DFT results

| formula | space group | functional | result |
|---|---|---|---|
| CaSc2O4 | Pnma | HSE06 | computed Eg 5.25 eV |
| InAlTe3 | Cc | a calculation of masses (PBEsol's bands fitted to HSE06's, with spin-orbit coupling) | n-type Fermi surface complexity factor Nv*K* from HSE06 2.1; HSE06 electron DOS mass 0.51 mₑ; effective mass m* of electrons along the axis of smallest mass from the HSE06 hybrid functional 0.22 mₑ; HSE06 electron effective mass along the heaviest direction 0.47 mₑ; min[E_CB2(k) − E_CB1(k)] for k near the CBM (HSE06) 0.16 eV; assured n-type complexity factor calculated with the HSE06 hybrid functional 2.1 |
| Sr(SCN)2 | C2/m | DD-r²SCANH with spin-orbit coupling | DD-r²SCANH Eg(min. direct) − Eg(fundamental) 0.11 eV |
| LaAc2Bi3Te2 | I4/mmm | PBEsol | electron-phonon resistivity at 300 K 30.5 μΩ-cm |